Computed values

clean AlN(10-10), neutral Be atom on Al's site, 1.23 nm² cell by r2SCAN+rVV10 (remark: a carrier lies partly on the slab's underside) => average beryllium–host bond length in the first atomic layer of the surface 1.67 Å, mean Be–host bond length d_avg at a site in the third atomic layer 1.84 Å, d_avg of the Be–host bonds with Be in atomic layer 6 1.83 Å
H-covered (0001) surface of GaN, neutral Be atom on Ga's site, H on 3 of every 4 surface atoms, 1.05 nm² slab cell by r2SCAN+rVV10 (remark: the polar slab has an unscreened field) => mean length of the Be atom's bonds to the host (in the top atomic layer (a covered site)) 1.72 Å, mean length of the Be atom's bonds to the host (in the top atomic layer (a threefold site)) 1.71 Å, mean Be–host bond length d_avg at a site in the third atomic layer 1.82 Å, mean length of the Be atom's bonds to the host (in the fifth atomic layer) 1.82 Å